At the r²SCAN+rVV10 level, As1 Cl6 Hg1 Li1 (space group C2) shows a vacuum level difference between the two sides of the monolayer of 0.21 eV, a monolayer thickness between outermost atomic centers of 3.53 angstrom, a bulk layer spacing d of 5.87 angstrom and a distance of closest approach between atoms of different layers of 2.91 angstrom. At the r²SCAN+U+rVV10 level, Cl7 Te1 Ti3 (space group P3m1) shows a vacuum level difference between the two sides of the monolayer of 0.08 eV, a net moment μ_net of the free-standing layer of 3 μB per formula unit, a monolayer thickness between outermost atomic centers of 3.32 angstrom, a lattice strain on going from bulk to free-standing monolayer of 0.2 %, a bulk layer spacing d of 6.25 angstrom and a distance of closest approach between atoms of different layers of 3.68 angstrom. At the r²SCAN+rVV10 level, Nb1 S4 Se2 Ta2 (space group Cm) shows a vacuum level difference between the two sides of the monolayer of 0.18 eV, a monolayer thickness between outermost atomic centers of 3.28 angstrom, a lattice strain on going from bulk to free-standing monolayer of 0.0 %, a bulk layer spacing d of 6.30 angstrom and a distance of closest approach between atoms of different layers of 3.60 angstrom.